DFT results

Crystal & Functional & Remark & Result \\
\hline
Zn$_{0.0625}$Mg$_{0.9375}$S$_{0.75}$Se$_{0.25}$–Al$_{0.3125}$Ga$_{0.6875}$As$_{0.875}$P$_{0.125}$ heterointerface on a (110) Ge substrate & HSE06 + SOC & this method failed a lab check: barrier for electrons & electron barrier from the first layer into the second -0.114 eV \\
In$_{0.375}$Al$_{0.625}$P$_{0.625}$Sb$_{0.375}$–In$_{0.8125}$Ga$_{0.1875}$As$_{0.8125}$P$_{0.1875}$ heterointerface on a (001) InP substrate & HSE06 + SOC & - & electron barrier from the first layer into the second -0.846 eV; hole barrier from the first layer into the second -0.103 eV; calculated first layer's gap 1.561 eV; calculated second layer's gap 0.612 eV \\
Si0.375Ge0.625/Si on Si0.75Ge0.25(001) & HSE06 + SOC & - & electron barrier from the first layer into the second -0.384 eV; hole barrier from the first layer into the second 0.531 eV; calculated first layer's gap 0.814 eV; calculated second layer's gap 0.961 eV \\
Si0.9375Ge0.0625/Si0.34375Ge0.65625 on Ge(110) & HSE06 + SOC & - & electron barrier from the first layer into the second 0.388 eV; hole barrier from the first layer into the second -0.293 eV; calculated first layer's gap 0.808 eV; calculated second layer's gap 0.902 eV \\